{"compound": "splitting of surface-bound SiH3N(CH3)2 into adsorbed SiH2N(CH3)2 and one hydrogen adatom on the silicon-terminated (10-12) face of TaSi2 precovered with 17.7 tantalum atoms per square nanometer", "system": "surface cell area 1.53 nm²", "method": "harmonic transition-state theory on optB88-vdW//rev-vdW-DF2", "remark": "the same calculation in rev-vdW-DF2 missed its lab check on clean surfaces' barriers; the layer has a lower arrangement that the search missed; may be too fast, as any rise to the separated fragments isn't counted", "log10 of the fraction of gas-phase collisions with the surface that lead to reaction at 300 °C": 0.0}
{"compound": "a-SiOₓ (x = 1.75, Si40O70 model)", "system": "reaction Si-O + HBr → Si-Br + H-O of one molecule with one Si-O bond, lowest located in a site search for this bond type", "method": "r2SCAN+rVV10", "remark": "this method missed its lab check on reaction energies; the glass is a bond-switching model", "ΔEr with respect to the isolated gas molecule and the empty glass host (exothermic if < 0) [eV]": -0.45}
{"compound": "reaction MoH2Cp2* → MoH2(Cp)* + (Cp)* on Mo(111)", "method": "RPBE//rev-vdW-DF2", "remark": "the barrier may be far too high, as the path may not begin at the reactant's lowest pose; it probably has a faster way to split; no saddle, as the path falls straight to the products", "highest energy on the proposed pathway, relative to the vapour-phase reactant [eV]": -1.67}
{"compound": "single adatom of Co at a step of type A (square microfacet) on Pd(111)", "method": "transition-state theory on PBEsol", "remark": "the same calculation in r2SCAN+rVV10 missed its lab check on barriers; the adatom is metastable, as it's lower once it enters or rearranges the surface; the prefactor is assumed, and may be tenfold off; only a scale, as the barrier is under 3 kT", "rate constant k(400 °C) per path for descent of the step by the exchange mechanism [s⁻¹]": 2.1e+11}
{"compound": "β-Si3N4(0001) (NH2: 6.0 nm⁻², NH: 6.0 nm⁻²)", "system": "etch step (*N)2(*NH)Si(CF3) + HF(g) → (*N)2(*NH)SiF + CHF3(g) (HF replacing CF3), 1.50 nm² surface cell", "method": "RPBE//r2SCAN+rVV10", "remark": "not checked against measurements", "E_ads = E(surface + reactant) − E(surface) − E(reactant) [eV]": -0.32, "relative energy of the separated products (separated reactants = 0) [eV]": -2.05, "energy of reaction from infinitely separated reactants to surface-bound products prior to desorption [eV]": -2.04, "energy required to desorb the volatile reaction product [eV]": -0.01}
{"compound": "amorphous SnO2", "system": "one Ne atom, at one cell's bottleneck, in a ring of 4 Sn and 4 O atoms, centred 1.66 Å from the nearest atom of the undisturbed glass, closest contact Ne to O 2.08 Å", "method": "r2SCAN on r2SCAN+rVV10 geometries", "remark": "not checked against measurements; a learned potential made the glass; bonds of the glass change", "bottleneck energy of the easiest permeation path through the glass, relative to the permeant in vacuum [eV]": 2.86, "percolation barrier for diffusion through the glass, measured from the deepest site [eV]": 2.18}
{"compound": "AsH3/Ta(110), clean surface", "system": "coverage 0.81 per nm², reacted: split into As (on Ta) and 3 × H (on Ta), 3 As-H bonds opened", "method": "r2SCAN+rVV10", "minimum As-Ta distance between adsorbate As and surface Ta [angstrom]": 2.53, "minimum H-Ta distance between adsorbate H and surface Ta [angstrom]": 1.99}
{"compound": "bixbyite Y2O3", "system": "nearest-neighbor Ca_Y–Ge_Y pair, q = +1, S = 1/2, 6-fold and 6-fold coordinated Y sites with mean O–Y distances of 2.28 and 2.28 Å, approximate C1 symmetry", "method": "HSE", "total calcium spin population [electrons]": 0.00, "total germanium spin population [electrons]": 0.00, "total oxygen spin population [electrons]": 1.03, "total yttrium spin population [electrons]": -0.02}
{"compound": "one rhenium atom on an unsupported 1H-MoTe2 monolayer with a pair of tellurium vacancies stacked directly above one another in the two faces", "method": "r2SCAN+rVV10", "remark": "this method missed its lab check; the path didn't fully converge; may not be converged", "transition-state energy relative to the isolated atom, for passage through the sheet [eV]": -5.28, "energy of the penetration transition state referenced to bulk Re [eV]": 2.68, "energy difference between the penetration transition state and an adatom on the pristine sheet, positive if the transition state is higher [eV]": -3.80}
{"compound": "θ-Al2O3", "space_group": "C2/m", "system": "Mg on Al's site next to interstitial H, charge +1, spin 1/2, on the Al site with 6 O at a mean 1.93 Å, about C1 symmetry, nucleus: O with 3 Al at 1.77 to 1.87 Å, 2.63 Å from the atom with the most spin", "method": "r2SCAN on HSE06 geometries", "remark": "HSE06, which gave the structure, may spread the hole too far", "nuclear quadrupole coupling constant of ¹⁷O [MHz]": 3.15, "site spin magnetisation (Voronoi-cell integration) [electrons]": 0.074}
{"compound": "O substituting for N at the Σ7 (21-30) twin boundary in WC-type TaN", "system": "solute on the N site 3.3 Å away from the interface plane, boundary area of 0.90 nm² per solute atom", "method": "r²SCAN", "remark": "not checked against measurements", "solute binding energy relative to a substitutional site in bulk TaN, negative if bound [eV]": -0.85}
{"compound": "Pb diffusion in bulk fcc Rh", "method": "RPBE", "remark": "the same calculation in r2SCAN missed its lab check", "overall diffusion activation energy (migration plus any defect formation) [eV]": 3.00}